Computed values

Crystal & Space group & Functional & Remark & Highest Γ-point phonon frequency [cm^-1] \\
\hline
Fe3Co2Pd & P4/mmm & PET-OMat-S (machine-learned potential) & without LO-TO splitting & 260 \\
LaZnSi & I41md & GGA-PBEsol & without LO-TO splitting & 319 \\
Ta2TiSiC4 & P3m1 & PET-OMAD-S (machine-learned potential) & without LO-TO splitting & 739 \\
Mg3AgCu2 & P4/mmm & GGA-PBEsol & without LO-TO splitting & 271 \\
RaAg2SnSe4 & I222 & PET-MAD-S 1.6 (machine-learned potential) & without LO-TO splitting & 218 \\
Rh4Co5 & I4/mmm & GGA-PBEsol & without LO-TO splitting & 267 \\
Cd3ZnS3Se & Cm & Stillinger-Weber (force field) & without LO-TO splitting & 419 \\
Bi3SeS3 & P21/m & r²SCAN & without LO-TO splitting & 274 \\
La3Cu2Sn2 & Immm & GGA-PBEsol & without LO-TO splitting & 208 \\
NiCuTe & F-43m & MACE-MPA-0 (machine-learned potential) & without LO-TO splitting & 179 \\
YPd6Zn5 & Cmmm & GGA-PBEsol & without LO-TO splitting & 213 \\
SrNi4P2 & P42/mnm & GGA-PBEsol & without LO-TO splitting & 359 \\
BaAg3In & I4mm & MACE-MPA-0 (machine-learned potential) & doubtful: it relaxed to a cell whose proportions differ from the given one's by over 8%; without LO-TO splitting & 130 \\
Ir8Cu & I4/mmm & GGA-PBEsol & without LO-TO splitting & 201 \\
Ba2SrAl2As4 & C2/m & GGA-PBEsol & without LO-TO splitting & 364 \\
WRu3Al2 & P4/mmm & PET-OMat-S (machine-learned potential) & without LO-TO splitting & 358 \\
Y2FeC2 & C2/m & r²SCAN & doubtful; without LO-TO splitting & 627 \\
Ti5MoRu4 & P4/mmm & GGA-PBEsol & without LO-TO splitting & 366 \\
ordered Rb0.8K0.2H & R-3m & SevenNet-0 (machine-learned potential) & without LO-TO splitting & 580 \\
HgZn4STe4 & R3m & GGA-PBEsol & without LO-TO splitting & 301 \\
HfTi3Mn2 & P4/mmm & GGA-PBEsol & without LO-TO splitting & 334 \\
RuPt4Pd3 & I4/mmm & GGA-PBEsol & without LO-TO splitting & 219 \\
MnCo2Se6 & C2/m & r2SCAN+rVV10 & without LO-TO splitting & 294 \\
Sc5Fe & C2/m & GGA-PBEsol & without LO-TO splitting & 259 \\
FeCo3Ni2 & P3m1 & GGA-PBEsol & without LO-TO splitting & 306 \\
Sc4IrNi2 & R-3m & GGA-PBEsol & without LO-TO splitting & 273 \\
BaPd2Ga & Pmmn & GGA-PBEsol & without LO-TO splitting & 232 \\
CaCu2GeS4 & I-42m & GGA-PBEsol & without LO-TO splitting & 387 \\
double perovskite LiLa2NbO6 & - & GGA-PBEsol & without LO-TO splitting & 706 \\
Cs3K2AuAs2 & R-3m & PET-MAD-S 1.6 (machine-learned potential) & without LO-TO splitting & 190 \\
NbV4Mn5 & P4/mmm & SevenNet-l3i5 (machine-learned potential) & without LO-TO splitting & 327 \\
Ti6In2O & P-3m1 & GGA-PBEsol & without LO-TO splitting & 477 \\